At the r²SCAN+rVV10 level, a shorted capacitor of polar (Pca21) Hf0.5Zr0.5O2 (001) on Ti-ended TiN(111) and under Nb-ended NbN(111) (8 cation planes thick, ordered alloy, rock-salt TiN and rock-salt NbN strained to fit the film, abrupt single-domain model, polarization counted from cubic fluorite, polarized toward the top interface, planes counted from the interface that the polarization points away from) (remark: not checked against measurements; an electrode reconstructed) shows a polar cation–anion off-centring along the film normal in cation layer 2 of 0.25 Å, a polar cation–anion off-centring along the film normal in cation layer 3 of 0.26 Å, a polar cation–anion off-centring along the film normal in cation layer 4 of 0.26 Å, a polar cation–anion off-centring along the film normal in cation layer 5 of 0.27 Å, a polar cation–anion off-centring along the film normal in cation layer 6 of 0.26 Å and a polar cation–anion off-centring along the film normal in cation layer 7 of 0.25 Å.